Computed values

Formula; Symmetry; Case; Method; Remark; Result
HfO2; Pca21; Al_Hf–La_Hf center; HSE; "the host may rearrange around Al_Hf–La_Hf(+1); the host may rearrange around Al_Hf(+1); the host may rearrange around La_Hf(+2)"; pair binding energy (Fermi level at the host's own trapped hole's level, energy cost of separating the pair) 1.18 eV
Na2BeSiO4; P21/c; F on O's site, site 4e at 0.06 0.24 0.38, in the growth that favours it most; r2SCAN with HSE06 band edges; -; defect formation energy E^f for a mid-gap Fermi level 0.24 eV